| Compound | Symmetry | Theory | Remark | Formation energy [eV per atom] |
|---|---|---|---|---|
| PdPbCl6 | R-3m | BEEF-vdW | doubtful: it relaxed to a cell whose proportions differ from the given one's by over 8% | -0.76 |